Simulation summary

According to PBE+D3(BJ), a sheet of YBi2SbS6 [Cm] (1 layer) has a cleavage energy of 0.33 J/m2. At the HSEsol level, Li1 Mn1 O4 V1 [Cmcm] (remark: not the ground state) shows a magnetic moment of 0.71 μB/atom.